Relaxed structures from a DFT study of Al on Zr's site next to Ga on Zr's site in ZrO2 (P21/c)

They can include metastable forms and reference structures, such as a clean host or a free molecule. Learned potentials proposed many of the starting structures, and made any amorphous part.

A periodic cell (AlGaO96Zr46), relaxed in HSE06:
144
Lattice="-4.2653 -10.3944 -5.2491 4.2653 -10.3944 5.2491 -11.1837 5.1972 5.2491" pbc="T T T"
Zr -3.352 -10.196 -3.719
O -4.921 -9.061 -2.745
O -4.487 -11.725 -2.453
O -4.476 -6.527 -2.494
O -2.587 -14.674 -1.854
O -7.744 -9.467 -1.857
O -2.587 -4.277 -1.856
O -2.583 -9.489 -1.837
Zr -6.056 -10.617 -1.504
Zr -6.038 -5.409 -1.523
Zr -3.794 -13.215 -1.087
Zr -8.959 -8.01 -1.105
Zr -3.808 -8.021 -1.106
O -2.1 -17.293 -0.784
O -7.264 -12.091 -0.773
O -2.074 -12.093 -0.769
O -12.478 -6.884 -0.794
O -7.266 -6.868 -0.771
O -2.102 -6.875 -0.786
O -0.243 -3.951 -0.153
O -0.257 -19.585 -0.136
O -5.363 -14.335 -0.121
O -0.195 -14.317 -0.122
O -10.532 -9.128 -0.137
O -5.368 -9.127 -0.12
O -0.222 -9.131 -0.108
O -10.538 -3.939 -0.127
O -5.362 -3.925 -0.131
O -4.924 -11.666 0.143
O -10.109 -6.472 0.114
O -4.924 -6.463 0.128
O -3.024 -13.905 0.786
O -8.188 -8.705 0.762
O -3.03 -8.702 0.776
O -13.368 -3.506 0.767
O -8.198 -3.517 0.782
O -3.026 -3.509 0.771
Zr -1.329 -17.968 1.109
Zr -6.506 -12.787 1.098
Zr -1.325 -12.777 1.112
Zr -11.664 -7.588 1.082
Zr -6.495 -7.575 1.102
Zr -1.349 -7.556 1.095
Zr -11.652 -2.385 1.077
Zr -6.502 -2.379 1.107
Zr -1.334 -2.368 1.133
Zr -4.249 -15.379 1.528
Zr 0.931 -15.346 1.511
Zr -9.41 -10.169 1.516
Zr -4.242 -10.172 1.533
Zr 0.862 -10.132 1.518
Zr -9.402 -4.992 1.53
Zr -4.256 -4.965 1.522
Zr 0.905 -4.984 1.517
Zr -4.252 0.214 1.527
O -2.553 -16.516 1.847
O -7.707 -11.309 1.83
O -2.523 -11.299 1.847
O -2.547 -6.099 1.84
O -7.709 -0.901 1.84
O -12.833 -6.11 1.859
O -7.719 -6.137 1.874
O -2.555 -0.912 1.879
O -5.832 -14.272 2.499
O -0.656 -14.248 2.499
O -5.808 -9.062 2.502
O -0.618 -9.064 2.48
O -10.98 -9.042 2.489
O -5.814 -3.861 2.491
O -0.652 -3.872 2.503
O -10.966 -3.85 2.501
O -5.821 1.334 2.488
O -5.383 -16.922 2.736
O -5.368 -11.739 2.746
O -0.167 -11.712 2.747
O -0.214 -6.545 2.75
O -10.524 -1.302 2.742
O -5.371 -1.328 2.747
O -10.508 -11.644 2.762
O -10.503 -6.523 2.76
O -5.371 -6.522 2.759
O 1.733 -9.557 3.331
O -8.667 -14.728 3.402
O -3.484 -14.685 3.399
O -8.625 -9.478 3.377
O -3.468 -9.487 3.399
O -8.643 -4.319 3.412
O -3.468 -4.281 3.39
O -8.673 0.909 3.414
Zr -6.971 -15.825 3.711
Zr -12.074 -10.604 3.728
Zr -6.943 -10.632 3.707
Zr -1.796 -10.627 3.737
Zr -12.071 -5.421 3.727
Zr -1.774 -5.421 3.721
Zr -12.096 -0.223 3.709
Zr -6.96 -0.212 3.709
Zr -6.949 -5.471 3.774
Zr -9.862 -13.229 4.108
Ga 3.162 -10.516 4.072
Zr 0.496 -8.034 4.147
Zr -9.833 -2.821 4.134
Zr -4.698 -2.831 4.136
Zr -9.927 2.399 4.145
Zr -4.705 -13.224 4.151
Zr 0.499 -13.19 4.163
Zr -9.817 -8.015 4.152
Zr -4.702 -7.993 4.164
O -8.147 -12.112 4.438
O -8.155 -1.698 4.447
O -2.997 -12.096 4.464
O 2.151 -12.015 4.537
O -8.105 -6.946 4.547
O -2.985 -6.884 4.464
O -6.316 -9.127 5.109
O -1.087 -9.132 5.105
O -6.262 -3.962 5.09
O -10.963 -11.673 5.377
O -5.82 -11.653 5.365
O -0.669 -11.662 5.378
O -10.901 -6.452 5.405
O -5.772 -6.55 5.424
O -0.641 -6.48 5.368
O -10.951 -1.279 5.372
O -5.817 -1.27 5.365
O -10.904 3.859 5.48
O -9.012 -8.731 6.01
O -3.903 -8.741 5.993
O 1.259 -8.745 5.992
O -9.04 -3.579 6.004
O -3.935 -3.543 6.013
O -9.089 1.666 5.99
Al -7.37 -7.883 6.061
Zr -2.24 -7.57 6.341
Zr -7.368 -2.357 6.347
Zr -5.209 -4.969 6.744
Zr -5.153 -10.135 6.777
O -8.578 -11.3 7.081
O -7.806 -6.436 7.128
O -3.501 -6.155 7.111
O -8.599 -0.924 7.103
O -6.645 -8.862 7.642
O -6.597 -3.695 7.67
O -6.77 -6.229 8.137

A periodic cell (AlGaO96Zr46, charge -2), relaxed in HSE06:
144
Lattice="-4.2653 -10.3944 -5.2491 4.2653 -10.3944 5.2491 -11.1837 5.1972 5.2491" pbc="T T T"
Zr -3.374 -10.178 -3.723
O -4.941 -9.057 -2.762
O -4.476 -11.725 -2.488
O -4.483 -6.523 -2.51
O -7.79 -9.493 -1.865
O -2.602 -9.487 -1.853
O -2.602 -4.283 -1.862
O -2.591 -14.685 -1.84
Zr -6.08 -10.613 -1.546
Zr -6.04 -5.417 -1.528
Zr -8.956 -7.987 -1.155
Zr -3.814 -13.233 -1.084
Zr -3.817 -8.013 -1.112
O -2.154 -17.297 -0.777
O -7.259 -12.094 -0.784
O -2.122 -12.087 -0.763
O -12.409 -6.879 -0.755
O -7.227 -6.897 -0.783
O -2.111 -6.887 -0.799
O -10.518 -9.118 -0.164
O -0.223 -19.534 -0.135
O -5.37 -14.399 -0.116
O -0.227 -14.349 -0.124
O -5.387 -9.137 -0.141
O -0.226 -9.141 -0.145
O -5.37 -3.981 -0.126
O -10.476 -3.904 -0.129
O -0.21 -3.938 -0.127
O -4.932 -11.683 0.127
O -4.905 -6.485 0.127
O -10.09 -6.459 0.188
O -4.729 -1.521 0.367
O -8.153 -3.485 0.744
O -3.066 -13.904 0.793
O -8.194 -8.697 0.773
O -3.051 -8.699 0.75
O -2.975 -3.585 0.761
O -13.325 -3.522 0.771
Zr -1.381 -17.978 1.07
Zr -6.483 -12.776 1.111
Zr -11.645 -7.572 1.116
Zr -6.491 -7.576 1.095
Zr -1.356 -7.573 1.103
Zr -11.622 -2.378 1.09
Zr -1.354 -2.385 1.105
Zr -6.457 -2.326 1.085
Zr -1.392 -12.759 1.155
Zr -4.303 -15.442 1.543
Zr 0.897 -15.367 1.526
Zr -9.393 -10.164 1.513
Zr -4.246 -10.171 1.52
Zr -4.242 -4.971 1.519
Zr 0.89 -4.982 1.541
Zr -9.38 -4.946 1.511
Zr -4.309 0.202 1.455
Zr 0.852 -10.181 1.557
O -2.554 -16.506 1.836
O -7.696 -11.306 1.842
O -7.692 -6.089 1.834
O -2.53 -0.895 1.84
O -2.555 -11.264 1.861
O -12.86 -6.115 1.862
O -2.569 -6.134 1.867
O -7.71 -0.898 1.861
O -0.7 -9.042 2.438
O -5.822 1.52 2.35
O -5.795 -14.214 2.503
O -0.659 -14.235 2.498
O -10.961 -9.069 2.49
O -5.812 -9.066 2.488
O -10.962 -3.866 2.491
O -0.662 -3.863 2.509
O -5.798 -3.835 2.502
O -5.372 -6.533 2.749
O -10.522 -11.744 2.761
O -5.354 -11.701 2.75
O -10.526 -6.528 2.788
O -0.238 -6.532 2.8
O -10.522 -1.335 2.754
O -5.402 -1.264 2.811
O -5.227 -16.75 2.94
O -0.332 -11.647 2.862
O -8.608 -14.689 3.39
O -3.427 -14.638 3.381
O -8.63 -9.486 3.4
O -3.44 -9.499 3.38
O 1.675 -9.472 3.38
O -8.615 -4.265 3.386
O -3.485 -4.288 3.409
O -8.647 0.919 3.406
Al -1.914 -10.575 3.549
Zr -6.889 -15.814 3.749
Zr -12.107 -10.655 3.742
Zr -6.927 -10.615 3.727
Zr -12.096 -5.431 3.741
Zr -6.922 -5.419 3.725
Zr -12.102 -0.206 3.716
Zr -6.964 -0.206 3.736
Zr -1.819 -5.471 3.767
Zr -9.833 -13.233 4.141
Zr -4.578 -13.154 4.133
Zr -4.653 -8.056 4.13
Zr -4.701 -2.811 4.148
Zr 0.41 -13.161 4.168
Zr 0.338 -8.118 4.166
Zr -9.855 -8.029 4.16
Zr -9.846 -2.823 4.153
Zr -9.839 2.387 4.158
O -2.856 -11.99 4.442
O -8.136 -12.09 4.462
O 2.168 -12.094 4.465
O -8.153 -6.876 4.466
O -3.031 -6.898 4.484
O -8.15 -1.677 4.486
O -1.051 -9.526 4.905
O -6.259 -9.127 5.112
O -6.251 -3.934 5.121
O -10.971 -11.683 5.373
O -5.793 -11.645 5.369
O -10.981 -6.487 5.426
O -5.813 -6.461 5.378
O -10.966 -1.272 5.393
O -5.819 -1.268 5.403
O -10.953 3.927 5.378
O -0.777 -6.635 5.485
O -9.065 -8.713 6.014
O -3.934 -8.693 6.028
O 1.196 -8.736 6.003
O -9.079 -3.528 6.019
O -3.914 -3.513 6.023
O -9.07 1.675 6.035
Zr -7.374 -7.568 6.344
Ga -2.391 -7.592 6.313
Zr -7.379 -2.401 6.362
Zr -5.116 -10.15 6.764
Zr -5.066 -5.019 6.776
O -8.581 -11.301 7.074
O -8.611 -6.131 7.106
O -3.348 -6.137 7.117
O -8.593 -0.925 7.103
O -6.707 -9.053 7.742
O -6.677 -3.886 7.74
O -6.246 -6.53 7.997
Zr -7.831 -5.423 8.962

A periodic cell (AlGaO96Zr46), relaxed in DD-r2SCAN (20.6% exact exchange):
144
Lattice="-4.2734 -10.3983 -5.2344 4.2734 -10.3983 5.2344 -11.1317 5.1992 5.2344" pbc="T T T"
Zr -3.359 -10.201 -3.705
O -4.925 -9.059 -2.727
O -4.475 -11.728 -2.452
O -4.463 -6.528 -2.489
O -2.602 -14.699 -1.827
O -7.744 -9.489 -1.828
O -2.598 -9.511 -1.809
O -2.6 -4.294 -1.829
Zr -6.042 -10.614 -1.496
Zr -6.024 -5.403 -1.515
Zr -3.789 -13.212 -1.08
Zr -8.939 -8.005 -1.098
Zr -3.8 -8.015 -1.098
O -2.08 -17.317 -0.796
O -7.231 -12.115 -0.785
O -2.056 -12.116 -0.782
O -12.429 -6.907 -0.807
O -7.233 -6.888 -0.782
O -2.081 -6.895 -0.799
O -0.266 -19.596 -0.127
O -5.355 -14.34 -0.112
O -0.201 -14.322 -0.111
O -10.511 -9.131 -0.128
O -5.359 -9.13 -0.11
O -0.224 -9.135 -0.098
O -10.516 -3.94 -0.118
O -5.353 -3.925 -0.119
O -0.251 -3.948 -0.145
O -4.902 -11.667 0.139
O -10.073 -6.471 0.111
O -4.901 -6.461 0.127
O -3.027 -13.888 0.805
O -8.177 -8.684 0.782
O -3.031 -8.682 0.795
O -13.344 -3.481 0.789
O -8.186 -3.496 0.8
O -3.028 -3.487 0.791
Zr -1.318 -17.978 1.11
Zr -6.484 -12.796 1.098
Zr -1.315 -12.783 1.113
Zr -11.626 -7.594 1.083
Zr -6.47 -7.581 1.103
Zr -1.335 -7.564 1.095
Zr -11.614 -2.389 1.077
Zr -6.478 -2.384 1.108
Zr -1.324 -2.369 1.132
Zr -4.232 -15.388 1.527
Zr 0.932 -15.353 1.511
Zr -9.377 -10.174 1.515
Zr -4.225 -10.179 1.532
Zr 0.878 -10.144 1.523
Zr -9.371 -4.996 1.528
Zr -4.238 -4.97 1.523
Zr 0.906 -4.988 1.516
Zr -4.236 0.212 1.528
O -2.523 -16.501 1.828
O -7.662 -11.288 1.809
O -2.494 -11.279 1.827
O -12.775 -6.088 1.837
O -2.515 -6.079 1.82
O -7.667 -0.879 1.82
O -7.676 -6.118 1.858
O -2.525 -0.89 1.861
O -5.814 -14.274 2.501
O -0.651 -14.25 2.502
O -5.789 -9.062 2.504
O -0.605 -9.07 2.483
O -10.946 -9.042 2.492
O -5.797 -3.861 2.497
O -0.647 -3.869 2.504
O -10.932 -3.848 2.503
O -5.802 1.339 2.49
O -5.35 -16.928 2.726
O -5.334 -11.743 2.735
O -0.149 -11.718 2.739
O -10.457 -6.526 2.75
O -0.195 -6.549 2.739
O -10.477 -1.304 2.731
O -5.34 -1.329 2.738
O -10.46 -11.649 2.752
O -5.337 -6.524 2.752
O 1.742 -9.573 3.34
O -8.653 -14.756 3.418
O -3.475 -14.709 3.41
O -8.602 -9.497 3.389
O -3.46 -9.508 3.41
O -8.619 -4.338 3.421
O -3.46 -4.302 3.403
O -8.655 0.892 3.423
Zr -6.937 -15.823 3.704
Zr -12.023 -10.6 3.721
Zr -6.908 -10.629 3.7
Zr -1.774 -10.624 3.73
Zr -12.02 -5.415 3.722
Zr -1.753 -5.417 3.714
Zr -12.043 -0.212 3.699
Zr -6.926 -0.204 3.701
Zr -6.913 -5.465 3.768
Zr -9.824 -13.227 4.102
Zr -4.676 -13.221 4.142
Ga 3.175 -10.519 4.065
Zr -9.774 -8.01 4.145
Zr 0.513 -8.032 4.137
Zr -9.79 -2.815 4.125
Zr -4.67 -2.826 4.131
Zr -9.885 2.41 4.133
Zr 0.514 -13.186 4.157
Zr -4.675 -7.991 4.158
O -8.091 -12.137 4.409
O -2.955 -12.118 4.437
O -2.945 -6.905 4.437
O -8.099 -1.715 4.42
O 2.176 -12.025 4.514
O -8.052 -6.96 4.529
O -6.288 -9.129 5.106
O -1.071 -9.135 5.1
O -6.233 -3.962 5.09
O -5.775 -11.653 5.346
O -0.61 -6.478 5.349
O -5.771 -1.267 5.348
O -10.903 -11.673 5.36
O -0.639 -11.662 5.362
O -5.732 -6.551 5.415
O -10.842 -6.451 5.388
O -10.889 -1.275 5.354
O -10.847 3.871 5.453
O -8.975 -8.71 6.015
O -3.88 -8.725 5.995
O 1.265 -8.728 5.995
O -8.999 -3.564 6.004
O -3.918 -3.522 6.022
O -9.056 1.69 5.994
Al -7.333 -7.887 6.054
Zr -2.207 -7.575 6.325
Zr -7.32 -2.36 6.334
Zr -5.178 -4.976 6.737
Zr -5.116 -10.142 6.759
O -8.509 -11.278 7.045
O -7.761 -6.422 7.1
O -3.452 -6.136 7.078
O -8.533 -0.902 7.069
O -6.611 -8.859 7.627
O -6.567 -3.696 7.666
O -6.72 -6.225 8.111

A periodic cell (AlGaO96Zr46, charge -2), relaxed in DD-r2SCAN (20.6% exact exchange):
144
Lattice="-4.2734 -10.3983 -5.2344 4.2734 -10.3983 5.2344 -11.1317 5.1992 5.2344" pbc="T T T"
Zr -3.381 -10.183 -3.711
O -4.947 -9.055 -2.748
O -4.469 -11.728 -2.486
O -4.475 -6.523 -2.508
O -2.608 -14.704 -1.817
O -7.793 -9.51 -1.84
O -2.616 -9.504 -1.831
O -2.615 -4.299 -1.841
Zr -6.071 -10.608 -1.54
Zr -6.029 -5.41 -1.522
Zr -3.812 -13.227 -1.081
Zr -8.94 -7.981 -1.149
Zr -3.814 -8.007 -1.108
O -2.145 -17.316 -0.786
O -7.229 -12.115 -0.796
O -2.107 -12.106 -0.775
O -12.366 -6.894 -0.765
O -7.199 -6.914 -0.795
O -2.097 -6.904 -0.809
O -10.498 -9.119 -0.153
O -0.231 -19.538 -0.127
O -5.364 -14.399 -0.108
O -0.238 -14.35 -0.115
O -5.382 -9.137 -0.133
O -0.235 -9.142 -0.132
O -5.364 -3.977 -0.118
O -10.455 -3.905 -0.121
O -0.219 -3.937 -0.119
O -4.913 -11.68 0.122
O -4.887 -6.48 0.123
O -10.055 -6.458 0.183
O -4.708 -1.514 0.36
O -3.07 -13.884 0.808
O -8.185 -8.678 0.79
O -3.056 -8.68 0.764
O -2.974 -3.571 0.774
O -13.298 -3.503 0.784
O -8.14 -3.464 0.756
Zr -1.374 -17.985 1.068
Zr -6.46 -12.782 1.11
Zr -11.608 -7.576 1.114
Zr -6.469 -7.581 1.093
Zr -1.35 -7.58 1.104
Zr -11.584 -2.38 1.088
Zr -1.347 -2.386 1.104
Zr -6.433 -2.325 1.081
Zr -1.384 -12.764 1.155
Zr -4.286 -15.446 1.539
Zr 0.898 -15.375 1.522
Zr -9.366 -10.17 1.512
Zr -4.23 -10.175 1.516
Zr -4.228 -4.975 1.517
Zr 0.889 -4.986 1.539
Zr -9.351 -4.949 1.509
Zr -4.297 0.203 1.455
Zr 0.849 -10.186 1.559
O -2.528 -16.488 1.816
O -7.657 -11.288 1.823
O -2.525 -11.243 1.841
O -12.804 -6.096 1.843
O -7.65 -6.068 1.814
O -7.671 -0.878 1.844
O -2.507 -0.875 1.822
O -2.544 -6.118 1.852
O -0.712 -9.05 2.449
O -5.811 1.529 2.351
O -5.777 -14.214 2.504
O -0.654 -14.235 2.498
O -10.931 -9.067 2.492
O -5.795 -9.065 2.489
O -10.93 -3.862 2.494
O -0.662 -3.862 2.511
O -5.779 -3.83 2.501
O -10.476 -11.745 2.749
O -5.324 -11.703 2.738
O -5.341 -6.534 2.738
O -10.475 -1.333 2.742
O -10.478 -6.526 2.775
O -0.221 -6.536 2.789
O -5.372 -1.262 2.799
O -5.196 -16.754 2.927
O -0.314 -11.646 2.851
O -8.583 -14.71 3.395
O -3.416 -14.652 3.388
O -8.608 -9.504 3.408
O -3.429 -9.512 3.383
O 1.668 -9.485 3.388
O -8.59 -4.278 3.392
O -3.479 -4.307 3.419
O -8.625 0.906 3.413
Al -1.893 -10.558 3.534
Zr -6.854 -15.813 3.738
Zr -12.06 -10.65 3.733
Zr -6.894 -10.61 3.717
Zr -12.046 -5.423 3.732
Zr -6.887 -5.412 3.715
Zr -12.052 -0.198 3.708
Zr -6.929 -0.195 3.726
Zr -1.8 -5.465 3.76
Zr -9.791 -13.23 4.13
Zr -4.549 -13.147 4.122
Zr -4.626 -8.052 4.122
Zr -9.805 -2.814 4.145
Zr -4.675 -2.803 4.138
Zr -9.798 2.397 4.148
Zr 0.425 -13.159 4.155
Zr 0.345 -8.111 4.163
Zr -9.815 -8.022 4.151
O -8.084 -12.11 4.434
O 2.191 -12.112 4.439
O -2.819 -11.995 4.414
O -8.101 -6.891 4.439
O -2.987 -6.92 4.463
O -8.098 -1.688 4.461
O -1.045 -9.522 4.906
O -6.229 -9.128 5.106
O -6.222 -3.934 5.114
O -5.751 -11.644 5.349
O -10.914 -11.682 5.352
O -10.924 -6.484 5.407
O -5.768 -6.459 5.358
O -10.91 -1.268 5.375
O -5.776 -1.264 5.383
O -10.897 3.935 5.359
O -0.753 -6.633 5.473
O -9.031 -8.694 6.014
O -3.909 -8.676 6.027
O 1.201 -8.719 6.006
O -9.045 -3.509 6.02
O -3.894 -3.494 6.024
O -9.037 1.698 6.036
Zr -7.329 -7.571 6.328
Ga -2.361 -7.597 6.293
Zr -7.334 -2.403 6.346
Zr -5.078 -10.154 6.747
Zr -5.026 -5.024 6.758
O -8.517 -11.285 7.039
O -8.551 -6.112 7.073
O -3.298 -6.129 7.08
O -8.53 -0.904 7.071
O -6.667 -9.051 7.727
O -6.636 -3.883 7.725
O -6.193 -6.53 7.97
Zr -7.775 -5.415 8.939

A periodic cell (AlGaO96Zr46), relaxed in r2SCAN:
144
Lattice="-4.2817 -10.4501 -5.2588 4.2817 -10.4501 5.2588 -11.1779 5.2251 5.2588" pbc="T T T"
Zr -3.366 -10.245 -3.724
O -4.942 -9.104 -2.739
O -4.483 -11.787 -2.463
O -4.472 -6.562 -2.498
O -2.61 -14.775 -1.83
O -2.604 -9.561 -1.812
O -7.77 -9.541 -1.831
O -2.605 -4.318 -1.834
Zr -6.06 -10.672 -1.501
Zr -6.041 -5.435 -1.52
Zr -3.803 -13.283 -1.088
Zr -3.816 -8.061 -1.105
Zr -8.972 -8.05 -1.106
O -2.086 -17.405 -0.803
O -7.255 -12.18 -0.794
O -2.062 -12.18 -0.79
O -12.473 -6.945 -0.817
O -7.257 -6.927 -0.791
O -2.087 -6.934 -0.806
O -0.267 -19.689 -0.126
O -5.377 -14.413 -0.114
O -0.206 -14.393 -0.114
O -10.552 -9.177 -0.13
O -5.382 -9.176 -0.111
O -0.229 -9.181 -0.099
O -10.557 -3.961 -0.12
O -0.254 -3.969 -0.148
O -5.376 -3.946 -0.121
O -4.917 -11.724 0.141
O -10.106 -6.502 0.113
O -4.915 -6.493 0.129
O -3.04 -13.953 0.814
O -8.208 -8.723 0.791
O -3.044 -8.723 0.805
O -13.391 -3.494 0.798
O -8.217 -3.51 0.809
O -3.04 -3.501 0.8
Zr -1.322 -18.062 1.118
Zr -6.508 -12.856 1.105
Zr -1.32 -12.842 1.121
Zr -11.667 -7.627 1.09
Zr -6.493 -7.614 1.11
Zr -1.339 -7.598 1.103
Zr -11.653 -2.396 1.085
Zr -6.5 -2.391 1.116
Zr -1.328 -2.377 1.138
Zr -4.251 -15.459 1.532
Zr 0.932 -15.424 1.516
Zr -9.415 -10.22 1.519
Zr -4.244 -10.226 1.537
Zr 0.879 -10.193 1.529
Zr -9.408 -5.016 1.532
Zr -4.257 -4.99 1.528
Zr 0.905 -5.008 1.52
Zr -4.256 0.217 1.532
O -2.533 -16.578 1.832
O -7.691 -11.341 1.813
O -2.505 -11.333 1.831
O -12.822 -6.114 1.841
O -2.526 -6.106 1.823
O -7.695 -0.88 1.824
O -7.705 -6.145 1.862
O -2.536 -0.891 1.865
O -5.841 -14.345 2.511
O -0.66 -14.321 2.512
O -10.992 -9.086 2.502
O -5.816 -9.106 2.515
O -0.613 -9.115 2.492
O -10.977 -3.866 2.513
O -5.823 -3.88 2.507
O -0.656 -3.888 2.514
O -5.829 1.347 2.501
O -5.369 -17.013 2.74
O -5.354 -11.803 2.748
O -10.514 -1.311 2.745
O -0.151 -11.778 2.753
O -10.497 -11.707 2.766
O -10.494 -6.559 2.763
O -5.357 -6.557 2.766
O -0.196 -6.584 2.754
O -5.358 -1.337 2.753
O -8.689 -14.832 3.438
O -3.492 -14.785 3.431
O -3.477 -9.56 3.431
O 1.741 -9.623 3.362
O -8.637 -9.548 3.409
O -8.655 -4.363 3.442
O -3.477 -4.328 3.423
O -8.691 0.891 3.445
Zr -6.965 -15.906 3.723
Zr -12.069 -10.658 3.741
Zr -6.935 -10.686 3.719
Zr -1.783 -10.682 3.75
Zr -12.065 -5.447 3.742
Zr -1.761 -5.449 3.733
Zr -12.09 -0.222 3.72
Zr -6.953 -0.21 3.721
Zr -6.941 -5.497 3.788
Zr -9.864 -13.296 4.119
Ga 3.182 -10.575 4.09
Zr -9.832 -2.835 4.142
Zr -4.694 -2.846 4.148
Zr -9.928 2.418 4.148
Zr -4.7 -13.292 4.159
Zr 0.509 -13.256 4.174
Zr -9.819 -8.055 4.161
Zr 0.508 -8.077 4.156
Zr -4.698 -8.036 4.174
O -8.124 -12.199 4.426
O -8.133 -1.728 4.436
O -2.971 -12.183 4.453
O 2.177 -12.093 4.529
O -8.088 -6.998 4.547
O -2.961 -6.943 4.452
O -6.32 -9.176 5.128
O -1.084 -9.181 5.122
O -6.265 -3.985 5.112
O -10.945 -11.729 5.386
O -5.798 -11.71 5.373
O -0.645 -11.72 5.389
O -5.756 -6.588 5.442
O -10.884 -6.482 5.414
O -0.616 -6.51 5.376
O -10.932 -1.281 5.381
O -5.796 -1.272 5.374
O -10.892 3.896 5.476
O -9.015 -8.751 6.046
O -3.901 -8.766 6.028
O 1.262 -8.766 6.03
O -9.038 -3.578 6.037
O -9.096 1.703 6.028
Al -7.364 -7.923 6.081
O -3.941 -3.538 6.054
Zr -2.221 -7.608 6.357
Zr -7.353 -2.366 6.365
Zr -5.143 -10.188 6.788
Zr -5.211 -4.999 6.766
O -8.547 -11.331 7.074
O -7.802 -6.439 7.114
O -3.473 -6.162 7.105
O -8.572 -0.902 7.097
O -6.643 -8.893 7.657
O -6.605 -3.713 7.701
O -6.748 -6.253 8.155

A periodic cell (AlGaO96Zr46, charge -2), relaxed in r2SCAN:
144
Lattice="-4.2817 -10.4501 -5.2588 4.2817 -10.4501 5.2588 -11.1779 5.2251 5.2588" pbc="T T T"
Zr -3.39 -10.229 -3.731
O -4.963 -9.1 -2.762
O -4.477 -11.788 -2.496
O -4.484 -6.557 -2.518
O -2.615 -14.782 -1.82
O -7.818 -9.561 -1.843
O -2.624 -9.556 -1.833
O -2.623 -4.324 -1.844
Zr -6.088 -10.666 -1.545
Zr -6.045 -5.442 -1.527
Zr -8.972 -8.024 -1.157
Zr -3.826 -13.298 -1.088
Zr -3.828 -8.052 -1.115
O -2.15 -17.406 -0.795
O -7.253 -12.18 -0.806
O -2.113 -12.171 -0.784
O -7.223 -6.952 -0.805
O -12.408 -6.932 -0.773
O -2.102 -6.942 -0.817
O -10.538 -9.165 -0.155
O -0.235 -19.636 -0.129
O -5.386 -14.473 -0.11
O -0.242 -14.423 -0.117
O -5.405 -9.183 -0.136
O -0.239 -9.189 -0.132
O -5.385 -3.997 -0.12
O -0.222 -3.958 -0.121
O -10.495 -3.924 -0.123
O -4.928 -11.737 0.123
O -4.901 -6.511 0.124
O -10.087 -6.489 0.185
O -4.721 -1.52 0.361
O -3.084 -13.95 0.818
O -8.215 -8.717 0.798
O -3.069 -8.719 0.773
O -2.986 -3.584 0.784
O -13.347 -3.516 0.794
O -8.17 -3.478 0.765
Zr -1.378 -18.07 1.076
Zr -6.483 -12.841 1.117
Zr -11.648 -7.609 1.122
Zr -6.492 -7.613 1.1
Zr -1.355 -7.613 1.111
Zr -11.624 -2.388 1.095
Zr -1.35 -2.394 1.111
Zr -6.456 -2.33 1.087
Zr -1.39 -12.823 1.161
Zr -4.306 -15.519 1.544
Zr 0.898 -15.447 1.527
Zr -9.402 -10.215 1.516
Zr -4.253 -10.221 1.519
Zr -9.388 -4.968 1.513
Zr -4.247 -4.994 1.522
Zr 0.889 -5.006 1.544
Zr -4.314 0.206 1.461
Zr 0.849 -10.233 1.563
O -2.538 -16.565 1.819
O -7.686 -11.341 1.825
O -2.538 -11.294 1.845
O -12.851 -6.122 1.847
O -7.679 -6.094 1.817
O -7.699 -0.877 1.849
O -2.516 -0.875 1.825
O -2.555 -6.144 1.856
O -5.833 1.537 2.363
O -5.803 -14.284 2.515
O -0.662 -14.303 2.508
O -10.976 -9.112 2.502
O -5.824 -9.109 2.499
O -0.727 -9.099 2.463
O -10.976 -3.88 2.505
O -0.67 -3.882 2.521
O -5.806 -3.847 2.511
O -10.514 -11.805 2.763
O -5.344 -11.761 2.752
O -10.516 -6.56 2.789
O -5.36 -6.568 2.752
O -0.222 -6.572 2.802
O -10.513 -1.341 2.757
O -5.39 -1.268 2.813
O -5.217 -16.84 2.939
O -0.321 -11.702 2.87
O -8.619 -14.786 3.417
O -3.432 -14.729 3.409
O -8.644 -9.555 3.429
O -3.448 -9.563 3.402
O 1.668 -9.535 3.408
O -8.626 -4.303 3.413
O -3.497 -4.334 3.441
O -8.66 0.908 3.434
Al -1.902 -10.611 3.546
Zr -6.922 -10.669 3.737
Zr -6.915 -5.443 3.734
Zr -12.099 -0.203 3.727
Zr -6.957 -0.201 3.747
Zr -6.882 -15.896 3.758
Zr -12.105 -10.708 3.753
Zr -12.092 -5.455 3.752
Zr -1.808 -5.497 3.779
Zr -9.833 -13.301 4.147
Zr -4.569 -13.215 4.14
Zr -4.652 -8.097 4.137
Zr 0.418 -13.228 4.172
Zr 0.34 -8.155 4.182
Zr -9.857 -8.067 4.168
Zr -9.848 -2.833 4.162
Zr -4.699 -2.822 4.155
Zr -9.84 2.405 4.165
O -2.835 -12.055 4.43
O -8.118 -12.174 4.45
O 2.193 -12.176 4.455
O -3.002 -6.961 4.479
O -8.135 -6.928 4.455
O -8.133 -1.701 4.477
O -1.058 -9.571 4.93
O -6.262 -9.174 5.128
O -6.254 -3.954 5.137
O -10.955 -11.74 5.379
O -5.776 -11.701 5.376
O -10.966 -6.516 5.435
O -5.793 -6.491 5.384
O -10.953 -1.273 5.401
O -5.801 -1.269 5.409
O -10.939 3.955 5.384
O -0.757 -6.663 5.498
O 1.197 -8.759 6.039
O -9.071 -8.734 6.047
O -3.933 -8.717 6.059
O -9.086 -3.523 6.054
O -3.917 -3.506 6.057
O -9.078 1.71 6.069
Ga -2.375 -7.632 6.322
Zr -7.361 -7.603 6.359
Zr -7.366 -2.411 6.378
Zr -5.108 -10.201 6.777
Zr -5.053 -5.045 6.787
O -8.556 -11.337 7.067
O -3.319 -6.153 7.109
O -8.591 -6.139 7.101
O -8.569 -0.906 7.099
O -6.704 -9.095 7.762
O -6.673 -3.902 7.759
O -6.223 -6.563 8.009
Zr -7.813 -5.446 8.983
